Simulation summary

CaNRh (space group P4_2/mmc), iridium on the rhodium site (IrRh), 1 of 8 replaced | r2SCAN meta-GGA | unit cell dimension a 3.730 Å | unit-cell parameter c 7.004 Å | mean dopant–neighbour distance over the 2 closest atoms 1.838 Å | atomic volume change ΔΩ/Ω_0 0.327 %
AuSn2 (space group C2/c) | r2SCAN meta-GGA | unit cell dimension a 8.270 Å | b 7.993 Å | unit-cell parameter c 5.369 Å | density 10.08 g/cm3 | mean nearest-neighbour (NN) spacing 2.790 Å | cell angle beta (conventional cell) 126.3 degrees [experiment: AuSn2 (ε, orthorhombic, Pbca): density = 10.07 g/cm³]
IrO8V2W (space group Imm2) | r2SCAN meta-GGA | unit cell dimension a 6.527 Å | b 6.606 Å | unit-cell parameter c 5.866 Å
Nb5Te4 (space group I4/m), lanthanum on the niobium site (LaNb) (12-fold site), 1 of 15 replaced | r2SCAN meta-GGA | unit cell dimension a 10.54 Å | unit-cell parameter c 3.673 Å | mean dopant–neighbour distance over the 12 closest atoms 3.117 Å | atomic volume change ΔΩ/Ω_0 2.074 %
TlMnAlF6 (space group P312), O substituting for F, 1 in 18 | HSE06 hybrid DFT | unit cell dimension a 5.289 Å | unit-cell parameter c 6.114 Å | average nearest-neighbor distance at the doped site 1.745 Å | atomic volume change ΔΩ/Ω_0 -1.398 %
NbPd3Zn2 (space group P4/mmm), Mo substituting for Nb, 1 in 4 | r2SCAN meta-GGA | unit cell dimension a 2.845 Å | unit-cell parameter c 10.78 Å | mean dopant–neighbour distance over the 12 closest atoms 2.830 Å | atomic volume change ΔΩ/Ω_0 -0.724 %
C2SiW (space group R3m), antimony on the tungsten site (SbW) (site 2 of 4), x_Sb = 25% | r2SCAN meta-GGA | unit cell dimension a 3.154 Å | mean dopant–neighbour distance over the 4 closest atoms 2.127 Å | atomic volume change ΔΩ/Ω_0 2.829 %
Nb2Cr (space group I4/mmm) | r2SCAN meta-GGA | unit cell dimension a 3.124 Å | unit-cell parameter c 9.734 Å
L10 MnPt, tungsten on the platinum site (WPt), 1 of 16 replaced | DFT (PBEsol) (remark: doubtful: the run may have ended in a false, metastable or unconverged electronic or spin state) | unit cell dimension a 2.726 Å | unit-cell parameter c 3.717 Å | mean dopant–neighbour distance over the 12 closest atoms 2.692 Å | atomic volume change ΔΩ/Ω_0 -0.564 %
CdZn2STe2 (space group Cm) | HSE06 hybrid DFT | unit cell dimension a 7.428 Å | b 4.289 Å | unit-cell parameter c 10.45 Å | density 5.291 g/cm3 | mean nearest-neighbour (NN) spacing 2.535 Å | Te–neighbour distance averaged over the 4 closest atoms 2.668 Å
AuCuIn2Te4 (space group I-42m) | r2SCAN meta-GGA | unit cell dimension a 6.345 Å | unit-cell parameter c 12.64 Å
Cd3MgS2Se2 (space group Amm2), antimony on the selenium site (SbSe), 1 of 8 replaced | r2SCAN meta-GGA | unit cell dimension a 4.169 Å | b 8.452 Å | unit-cell parameter c 12.14 Å | mean dopant–neighbour distance over the 4 closest atoms 2.759 Å | atomic volume change ΔΩ/Ω_0 1.314 %
ordered PbSe0.25Te0.75 (space group Pm), tin on the lead site (SnPb) (site 3 of 4), 1 of 16 replaced | r2SCAN meta-GGA | unit cell dimension a 7.721 Å | b 4.455 Å | unit-cell parameter c 8.069 Å | mean dopant–neighbour distance over the 6 closest atoms 3.250 Å | atomic volume change ΔΩ/Ω_0 -0.144 %
C2N6Nb3Ti5 (space group Pm), hafnium on the niobium site (HfNb) (next to 1 C and 5 N), 1 of 6 replaced | r2SCAN meta-GGA | unit cell dimension a 5.319 Å | b 3.068 Å | unit-cell parameter c 10.15 Å | mean dopant–neighbour distance over the 6 closest atoms 2.206 Å | atomic volume change ΔΩ/Ω_0 0.653 %
scandium(III) sulfide, bismuth on the sulfur site (BiS) (3-fold site) in a sheet, 1 of 21 replaced | r2SCAN meta-GGA | unit cell dimension a 3.738 Å | out-of-plane distance between the outermost atoms 6.606 Å | mean dopant–neighbour distance over the 3 closest atoms 2.987 Å | relative change in area per atom 0.175 %
CsNa2TaS4 (space group I-42m), Ca substituting for Na, 1 in 8 | r2SCAN meta-GGA | unit cell dimension a 7.262 Å | unit-cell parameter c 8.986 Å | mean dopant–neighbour distance over the 4 closest atoms 2.756 Å | atomic volume change ΔΩ/Ω_0 -0.046 %
CoPt3Ni4 (space group P4/mmm) | DFT (PBEsol) | unit cell dimension a 2.651 Å | unit-cell parameter c 14.00 Å
S4TeZr (space group C2/m) | HSE06+D3 | unit cell dimension a 13.60 Å | b 3.707 Å | unit-cell parameter c 6.531 Å | density 3.975 g/cm3 | mean nearest-neighbour (NN) spacing 2.577 Å | cell angle beta (conventional cell) 118.3 degrees
TaSn2S4Se2 (space group P-3m1) | r2SCAN+D3(BJ) | unit cell dimension a 3.619 Å | unit-cell parameter c 18.12 Å
STe (space group P1), nitrogen on the sulfur site (NS) (site 3 of 3), 1 of 12 replaced | DFT (PBEsol) | unit cell dimension a 4.040 Å | b 4.163 Å | unit-cell parameter c 10.31 Å | average nearest-neighbor distance at the doped site 1.602 Å | atomic volume change ΔΩ/Ω_0 -2.583 %
CrRuTa6 (space group I4/mmm) | r2SCAN meta-GGA | unit cell dimension a 4.492 Å | unit-cell parameter c 13.16 Å | density 15.49 g/cm3 | mean nearest-neighbour (NN) spacing 2.751 Å | separation of the closest pair of atoms 2.727 Å
ordered Hf0.2Ti0.8N (space group I4/mmm), zirconium on the hafnium site (ZrHf), 1 of 5 replaced | r2SCAN meta-GGA | unit cell dimension a 3.050 Å | unit-cell parameter c 21.54 Å | mean dopant–neighbour distance over the 6 closest atoms 2.201 Å | atomic volume change ΔΩ/Ω_0 0.202 %
ordered Cd0.375Zn0.625O (space group P3m1) | r2SCAN meta-GGA | unit cell dimension a 3.338 Å | unit-cell parameter c 22.14 Å
Ta2NbN3 (space group P-6), W substituting for Nb, 1 in 6 | r2SCAN meta-GGA | unit cell dimension a 5.210 Å | unit-cell parameter c 2.911 Å | mean dopant–neighbour distance over the 6 closest atoms 2.152 Å | atomic volume change ΔΩ/Ω_0 -0.317 %